Computed values

YRhAuAg (Pmmm, #47), point defect Ag_Rh[0], simulation box of 32 atoms / HSE / electronic density of states near the Fermi level (within about 0.4 eV) 0.346 states/eV per atom
SrSiAs2O8 (C2/m), (100) surface, 3.9 Å film / r²SCAN / CBM depth below vacuum 5.6 eV
La2Pt2Ge3 (P2_1/m, #11), point defect Y_La (9-fold site), 1/8 substitution / optB86b-vdW (remark: doubtful: it includes the strain energy of another functional's geometry) / substitution energy 0.5 eV
NaO2Cl(100) slab (C2/c, #15), 8.7 Å thick film / HSE12 / calculated bandgap energy 5.2 eV
La26As13Te11Br2 (P1), far pair / GGA-PBEsol / electronic density of states near the Fermi level (within about 0.4 eV) 0.509 states/eV per atom / pair binding energy (negative = bound) -0.004 eV
Ca2MgZn4Ge3 (P-4m2, #115), point defect In_Mg, 1/4 substitution / PET-MAD-S 1.6 (machine-learned potential) / substitution energy 0.1 eV
YNi2SiP (I4mm) / MACE-MPA-0 (machine-learned potential) / G_VRH 72.04 GPa / polycrystalline Young's modulus (Hill) 182.4 GPa / c11 234.0 GPa / c12 55.14 GPa / c13 94.92 GPa / c33 211.2 GPa
Gd2O3, slab cut parallel to the (11-20) plane, thickness of about 7 Å, with substitution of the outermost Gd by Sc / HSE / highest spin moment of any atom 6.843 Bohr magnetons
CaSc4Ga5 (P4/mmm, #123) / PET-OMat-S (machine-learned potential) / formation enthalpy -0.5 eV/atom
double perovskite Sr2FeReO6(100) slab (I4/m, #87), 5.5 Å thick film / GGA-PBEsol / calculated bandgap energy 0.0 eV
Ca2Ir3ZnGa4 (P-4m2, #115) / GGA-PBEsol / electronic density of states near the Fermi level (within about 0.4 eV) 0.458 states/eV per atom
SrPtGa3(100) slab (I4mm, #107), 10.9 Å thick film / r²SCAN / WF 3.8 eV